Computed values

With r2SCAN, we obtain for LaAgZn2Al (Imm2, no. 44) an average Bader volume of La of 23.5 Å3, an average Bader volume of Ag of 24.3 Å3, an average Bader volume of Zn of 20.1 Å3 and an average Bader volume of Al of 14.6 Å3. With r2SCAN, we obtain for SrLaMg4Pt2 (Amm2, no. 38) a density of states at the Fermi energy of 0.58 per eV per atom. With r2SCAN+rVV10, we obtain for Cs2Pr2ThTe6 (C2/m, no. 12) a me* of 0.66 m_0. Calculations on Li4CuI5 (R3m, no. 160) with r2SCAN+rVV10 shifted to the HSE06 gap yield a refractive index in the long-wavelength limit of 1.87, an electronic part of the relative permittivity (εel) of 3.48, a refractive index n (λ = 589 nm) of 1.91, a static electronic birefringence of 0.017, a birefringence at 589 nm of 0.025 and an Abbe coefficient of 25.